Simulation summary

When H interstitial in low-density amorphous InGaZnO₄ (5.53 g/cm³) (mean over samples) is calculated with DD-PBE0 + transition-state theory with r²SCAN prefactors (remark: a learned potential made the glass; the activation energy is too high, to judge by measurements), the log₁₀ D_eff (cm² s⁻¹) at 100 °C, accounting for trapping in charge state -1, with the Fermi level at the conduction-band minimum is -21.4, the log₁₀ D_eff (cm² s⁻¹) at 200 °C, accounting for trapping in charge state -1, with the Fermi level at the conduction-band minimum is -17.1, the log₁₀ D_eff (cm² s⁻¹) at 300 °C, accounting for trapping in charge state -1, with the Fermi level at the conduction-band minimum is -14.3 and the log₁₀ D_eff (cm² s⁻¹) at 400 °C, accounting for trapping in charge state -1, with the Fermi level at the conduction-band minimum is -12.4.